First-principles data

Formula & Case & Functional & Remark & log10 k (s⁻¹) for barrier crossing from the adsorbed state, 300 °C & log10 k (s⁻¹) for barrier crossing from the adsorbed state, 400 °C \\
\hline
Ge(100)-(2×1):H, one H per surface dimer atom & reaction Ge-H* + HfCl4 → Ge-Cl* + HfHCl3 (ligand's swap with surface hydrogen), periodic surface cell, 1.28 nm² & transition-state theory on ωB97M-V//r2SCAN+rVV10 & not checked against measurements; the products lie above the transition state & 0.4 & 2.2 \\